Simulation summary

amorphous WO3 with 4.1 OH per nm² (a model of tungsten's native oxide), carrying the product of O-H* + MoO2Cl2 → O-MoO2Cl* + HCl, reaction MoO2Cl* + H2 → MoHOCl(OH)*, 1.46 nm² cell | r²SCAN+rVV10 (remark: one patch of a glass that a learned potential made; the precursor's own reaction is doubtful) | d<sub>TS</sub>(H–O) of the bond formed in the reaction 1.24 Å | d<sub>TS</sub>(Mo–H) of the bond formed in the reaction 1.86 Å | H-H distance at the transition state, for a bond that the reaction breaks 1.07 Å | lower bound on ν<sub>imag</sub> of the transition state 1516 1/cm
amorphous SiO2 with 4.1 OH per nm², reaction C2H5O* → C2H4 + OH* at a full inhibitor layer of ethanol (bound by EtOH + OH* → C2H5O* + H2O; 3.4 per nm²), 1.45 nm² cell | r²SCAN+rVV10 (remark: one patch of a glass that a learned potential made; the slab has a lower form) | d<sub>TS</sub>(H–O) of the bond formed in the reaction 1.48 Å | d<sub>TS</sub>(O–C) of the bond cleaved in the reaction 2.17 Å | d<sub>TS</sub>(C–H) of the bond cleaved in the reaction 1.24 Å | lower bound on ν<sub>imag</sub> of the transition state 1247 1/cm
OH-terminated α-Al<sub>2</sub>O<sub>3</sub>(0001) with a bridging-OH coverage of 15.3 per nm², reaction OH* + EtSH → SEt* + H2O (surface group's replacement), lateral cell area of 1.37 nm² | r²SCAN+rVV10 | transition-state interatomic distance of the H–O bond made in the reaction 1.02 Å | transition-state interatomic distance of the Al–S bond made in the reaction 2.70 Å | TS bond length of the S–H bond that is cleaved 2.06 Å | TS bond length of the shorter of the two Al–O bonds that are cleaved 1.97 Å | R(Al-O) in the transition-state geometry, longer of the two bonds broken 2.93 Å | lower bound on ν<sub>imag</sub> at the transition state 134 1/cm
amorphous TiO2 with 4.1 OH per nm², reaction O-H* + HfCp(OMe)3 → O-Hf(C5H5)(OMe)2* + MeOH (HfCp(OMe)3 = (cyclopentadienyl)trimethoxohafnium), 1.46 nm² cell | r²SCAN+rVV10 (remark: one patch of a glass that a learned potential made) | d<sub>TS</sub>(H–O) of the bond formed in the reaction 1.26 Å | d<sub>TS</sub>(Hf–O) of the bond formed in the reaction 2.26 Å | d<sub>TS</sub>(O–H) of the bond cleaved in the reaction 1.18 Å | lower bound on ν<sub>imag</sub> of the transition state 1024 1/cm
hydroxylated bixbyite In<sub>2</sub>O<sub>3</sub>(111), OH_br density = 3.4 nm⁻² (br = bridging), reaction O-H* + Ti(OiPr)4 → O-Ti(OiPr)3* + iPrOH (first ligand exchange), lateral cell area of 1.78 nm² | r²SCAN+rVV10 | transition-state interatomic distance of the H–O bond made in the reaction 1.60 Å | transition-state interatomic distance of the Ti–O bond made in the reaction 1.94 Å | TS bond length of the O–H bond that is cleaved 1.01 Å | TS bond length of the Ti–O bond that is cleaved 2.46 Å | lower bound on ν<sub>imag</sub> at the transition state 64 1/cm
Ru (0001), bare, reaction C5HF6O2* + H2O → Hhfac + OH* at a full inhibitor layer of hexafluoroacetylacetone (enol) (bound by Hhfac → C5HO2F6* + ½ H2; 2.5 per nm²), slab cell with a surface area of 1.57 nm² | r²SCAN+rVV10 | d<sub>TS</sub>(H–O) of the bond formed in the reaction 0.98 Å | d<sub>TS</sub>(O–H) of the bond cleaved in the reaction 1.79 Å | O-Ru interatomic distance at the TS geometry (min. of 3 bonds broken in the reaction) 2.01 Å | longest of the 3 scissile O–Ru bond lengths in the TS geometry 3.08 Å | C-Ru interatomic distance at the TS geometry (min. of 3 bonds broken in the reaction) 2.16 Å | longest of the 3 scissile C–Ru bond lengths in the TS geometry 2.35 Å
TiN(111), with a full layer of O in the places of the next N, and H on one O in three, reaction C5H13O3Si* + H* → C5H14O3Si at a full inhibitor layer of trimethoxy(propyl)silane (bound by Si(nPr)(OMe)3 + H* → SiC5H13O2* + CH4O; 1.8 per nm²), 1.62 nm² cell | r²SCAN+rVV10 | d<sub>TS</sub>(H–O) of the bond formed in the reaction 1.16 Å | d<sub>TS</sub>(O–H) of the bond cleaved in the reaction 1.32 Å | lower bound on ν<sub>imag</sub> of the transition state 859 1/cm
a-Si<sub>3</sub>N<sub>4</sub> with an areal density of 4.3 per nm² for NH<sub>2</sub> and 4.3 per nm² for NH, reaction CH3O3S* + H2O → MeSO3H + OH* at a full inhibitor layer of methanesulfonic acid (bound by MeSO3H + NH2* → CH3SO3* + NH3; 3.4 per nm²), slab cell with a surface area of 1.16 nm² | r²SCAN+rVV10 (remark: one patch of a glass that a learned potential made; the slab has a lower form) | d<sub>TS</sub>(H–O) of the bond formed in the reaction 1.73 Å | d<sub>TS</sub>(O–Si) of the bond formed in the reaction 2.22 Å | d<sub>TS</sub>(O–H) of the bond cleaved in the reaction 0.98 Å | d<sub>TS</sub>(O–Si) of the bond cleaved in the reaction 1.81 Å | lower bound on ν<sub>imag</sub> of the transition state 140 1/cm | ZPE correction to the transition-state energy, relative to the separated reactants 0.11 eV
Cu (111), bare, reaction C5H9O2* + H2 → tBuCOOH + H* at a full inhibitor layer of pivalic acid (bound by tBuCOOH → C5H9O2* + ½ H2; 3.4 per nm²), slab cell with a surface area of 1.48 nm² | r²SCAN+rVV10 | d<sub>TS</sub>(H–O) of the bond formed in the reaction 1.21 Å | H-H distance at the transition state, for a bond that the reaction breaks 1.06 Å | shorter of the two scissile oxygen–copper bond distances at the transition state 2.09 Å | longer of the two scissile O–Cu bond lengths in the TS geometry 2.13 Å | lower bound on ν<sub>imag</sub> of the transition state 1126 1/cm | ZPE correction to the transition-state energy, relative to the separated reactants 0.05 eV
OH-covered a-InGaZnO<sub>4</sub> with 6.9 OH nm⁻², reaction O-H* + In(acac)3 → O-In(acac)2* + Hacac (first ligand exchange), lateral cell area of 1.16 nm² | r²SCAN+rVV10 (remark: crowded by its periodic images; one patch of a glass that a learned potential made) | transition-state interatomic distance of the H–O bond made in the reaction 1.05 Å | transition-state interatomic distance of the In–O bond made in the reaction 2.10 Å | TS bond length of the O–H bond that is cleaved 1.49 Å | TS bond length of the shorter of the two In–O bonds that are cleaved 2.67 Å | R(In-O) in the transition-state geometry, longer of the two bonds broken 3.33 Å | lower bound on ν<sub>imag</sub> at the transition state 43 1/cm
a-HfO<sub>2</sub> (6.7 OH/nm²) bearing O-MoO<sub>2</sub>Cl* from O-H* + MoO<sub>2</sub>Cl<sub>2</sub> → O-MoO<sub>2</sub>Cl* + HCl, reaction MoO2Cl* + H2 → MoHOCl(OH)*, slab cell with a surface area of 1.19 nm² | r²SCAN+rVV10 (remark: one patch of a glass that a learned potential made) | d<sub>TS</sub>(H–O) of the bond formed in the reaction 1.23 Å | d<sub>TS</sub>(Mo–H) of the bond formed in the reaction 1.90 Å | H-H distance at the transition state, for a bond that the reaction breaks 1.12 Å | lower bound on ν<sub>imag</sub> of the transition state 1465 1/cm
4H-SiC(0001), with one OH on each top Si atom, reaction OH* + aniline → NHPh* + H2O, 0.98 nm² cell | r²SCAN+rVV10 (remark: an unconfirmed saddle; on the hexagonally stacked one of this polytype's two terraces) | d<sub>TS</sub>(H–O) of the bond formed in the reaction 1.07 Å | d<sub>TS</sub>(Si–N) of the bond formed in the reaction 1.83 Å | d<sub>TS</sub>(N–H) of the bond cleaved in the reaction 1.39 Å | d<sub>TS</sub>(Si–O) of the bond cleaved in the reaction 2.80 Å | lower bound on ν<sub>imag</sub> of the transition state 101 1/cm
wurtzite CoO(0001) with 5.7 bridging OH per nm² (a model of native cobalt oxide), reaction pyridine → C5H4N* + H* (by C-H scission), slab cell with a surface area of 1.40 nm² | r²SCAN+rVV10 (remark: other bonds change too) | d<sub>TS</sub>(H–O) of the bond formed in the reaction 1.29 Å | d<sub>TS</sub>(C–Co) of the bond formed in the reaction 2.13 Å | d<sub>TS</sub>(C–H) of the bond cleaved in the reaction 1.38 Å | lower bound on ν<sub>imag</sub> of the transition state 1179 1/cm | ZPE correction to the transition-state energy, relative to the separated reactants -0.13 eV